Calculated properties

Within r²SCAN+rVV10, Cs2Ge2S5 (C2/c) is found to have a root mean square displacement (RMSD) of Cs along the crystallographic a axis at 298 K of 0.183 Å, a u_rms(Cs) along b at 298 K of 0.182 Å, an rms displacement of Cs along c at 298 K of 0.168 Å, a root mean square displacement (RMSD) of Ge along the crystallographic a axis at 298 K of 0.141 Å, a u_rms(Ge) along b at 298 K of 0.138 Å and an rms displacement of Ge along c at 298 K of 0.141 Å.

Within HSE06 + SOC, hole-type charge carriers in BZO (BaZrO3) (Imma, no. 74) is found to have a maximum PF/τ at 300 K of 35 ×10¹⁰ W/(m K² s), a maximum PF/τ at 600 K of 67 ×10¹⁰ W/(m K² s) and a maximum PF/τ at 900 K of 85 ×10¹⁰ W/(m K² s).

MgPt5As (magnesium platinum arsenide) (P4/mmm, no. 123) was studied in PBEsol + SOC, where its intrinsic resistivity at 300 K equals 22.0 uOhm cm.

Within HSE06, Ba2YCu5S6 (barium yttrium copper sulfide) (C2/m, no. 12) is found to have an electronic contribution to the dielectric constant of 6.41, a refractive index of 2.53, a double refraction of 0.130, a below-gap reflectance of 0.188 and an electronic dipole polarizability of 43.3 Å³ per formula unit.